Pd3SbO8 (R-3m, No. 166), neutral interstitial H (H_{i}), 24-atom cell, from the pure elements / HSE06 (remark: doubtful: it includes the strain energy of another functional's geometry) / formation energy: -1.90 eV
Co2CsS2 (I4/mmm, No. 139) / r2SCAN / cell parameter a: 3.762 Å / c-axis length: 14.72 Å / mass density: 5.019 g/cm3 / average nearest-neighbor distance ⟨d_NN⟩: 2.569 Å / min. internuclear distance: 2.331 Å
In2ZnNiRh4 (P4/mmm, No. 123), substitutional Hg impurity at the Zn site (HgZn), 1 in 4 / r2SCAN / cell parameter a: 4.394 Å / c-axis length: 6.195 Å / average distance from the impurity site to the 8 nearest atoms: 2.760 Å / volume change per atom: 1.557 %
GaFe4Hf5 (P4/mmm, No. 123) / r2SCAN (remark: doubtful) / C33: 179.2 GPa / C44: 69.41 GPa / Poisson's ratio (Hill): 0.194 / longitudinal wave velocity of the polycrystalline aggregate: 3.826 km/s / transverse acoustic velocity v_T in polycrystalline form: 2.358 km/s / Debye characteristic temperature from elastic data: 306.6 K
CsRbCd8P4Bi2 (C2/m, No. 12) / PET-OMAD-S (machine-learned potential) / transverse acoustic velocity v_T in polycrystalline form: 1.669 km/s / Debye characteristic temperature from elastic data: 183.4 K
Y3AsS2 (P-3m1, No. 164), (11-20)-oriented surface, 9.8 Å film / r2SCAN+SOC / WF: 2.84 eV
Pt3TeS2Se3 (P3m1) / HSE06+D3(BJ) (remark: doubtful) / electronic DOS in a window of about ±0.4 eV centered on the Fermi energy: 0.112 states/eV per atom
HgCdMgTe3 (P-4m2, No. 115), neutral Cd monovacancy (VCd), 24-atom cell / HSE06 (remark: doubtful: the moment doesn't fit the electron count, so bands are partly filled on this k-mesh) / computed widest band gap in the vicinity of the Fermi level: 1.013 eV / computed energy gap between occupied and unoccupied states: 0.000 eV / net magnetic moment of the simulation cell (spin only): 1.242 μ_B / highest spin moment of any atom: 0.236 μ_B
Ca3Ag2 (P4/mbm), (101) surface, 11.4 Å film / HSE12s / computed band gap: 0.00 eV
Sb2Se2Te (R3m), Ge substituting for Se (6-fold site), 1 in 14 / HSE06+D3(BJ) / computed widest band gap in the vicinity of the Fermi level: 0.541 eV / computed energy gap between occupied and unoccupied states: 0.000 eV
In8FeLa2 (P4/mmm, No. 123), substitutional Ni impurity at the Fe site (NiFe), 1 in 4 / HSE06 (remark: not the ground state; doubtful) / net magnetic moment of the simulation cell (spin only): 8.585 μ_B
L12 FeNi3 (Pm-3m, No. 221) / HSE06 / electronic DOS in a window of about ±0.4 eV centered on the Fermi energy: 0.257 states/eV per atom / electron spin polarization in an energy window around E_F: -16.27 % / highest spin moment of any atom: 3.529 μ_B [experiment: ordered moment 2.97 μB (Cu3Au type, for Fe, ordered, neutron diffraction)]
ZrHfCS (R3m, No. 160) / MACE-MPA-0 (machine-learned potential) / shear modulus (VRH average): 104.6 GPa / VRH-averaged elastic modulus E: 261.5 GPa / C11: 336.1 GPa / C12: 110.0 GPa / C13: 96.40 GPa / C33: 292.6 GPa
TaCl4 (C2/m, No. 12), substitutional Nb impurity at the Ta site (NbTa), 1 in 12 / LDA (remark: doubtful: it includes the strain energy of another functional's geometry) / substitution energy E_sub: -0.05 eV
Ag3Pt (C2/m, No. 12), (010)-oriented surface, 4.2 Å film / LDA / WF: 4.67 eV
Nb3AsSe3 (P6_3/m, No. 176), substitutional Sn impurity at the As site (SnAs), 1 in 4 / r2SCAN / substitution energy E_sub: 2.24 eV
Fe5Si (Cmmm, No. 65) / r2SCAN / electronic DOS in a window of about ±0.4 eV centered on the Fermi energy: 0.620 states/eV per atom / electron spin polarization in an energy window around E_F: -21.02 % / highest spin moment of any atom: 2.548 μ_B
Pd7Ir (Fm-3m, No. 225), substitutional Co impurity at the Ir site (CoIr), 1 in 4 / r2SCAN+rVV10 / electron spin polarization in an energy window around E_F: -26.09 % / net magnetic moment of the simulation cell (spin only): 14.69 μ_B / highest spin moment of any atom: 2.332 μ_B
RuMoHf2 (P4/mmm, No. 123), (110)-oriented surface, 9.1 Å film / r2SCAN / average nearest-neighbor distance ⟨d_NN⟩: 2.750 Å / film thickness t from the outermost nuclear positions: 6.957 Å / min. internuclear distance: 2.706 Å
NaGeP (P63mc), (11-20) surface, 10.9 Å film / HSE06 / surface energy: 0.74 J/m^2
Ni9VSc2 (P4/mmm, No. 123), substitutional Nb impurity at the vanadium site (Nb_{V}), 1 in 4 / LDA (remark: doubtful: it includes the strain energy of another functional's geometry) / substitution energy E_sub: -0.24 eV
Cd3SSe2 (Cc), P substituting for S, 1 in 6 / HSE06 (remark: doubtful: a missing or small moment may come from starting with too little spin, or none) / computed widest band gap in the vicinity of the Fermi level: 1.390 eV / computed energy gap between occupied and unoccupied states: 0.000 eV / net magnetic moment of the simulation cell (spin only): 0.000 μ_B / highest spin moment of any atom: 0.000 μ_B
LiOsF6 (R-3) / SevenNet-0 (machine-learned potential) / volume per atom: 14.2 Å³ per atom
KCO2H (Cmcm, No. 63), (100)-oriented surface, 8.8 Å film / LDA / CBM depth below vacuum: 3.11 eV